Calculated properties

According to r²SCAN, tetragonal La2Ni2Ag in P4/mbm has a spectral width of the indefinite-permittivity range of 0.00 eV and an avg. Im ε_inter for λ from 800 to 2500 nm of 43.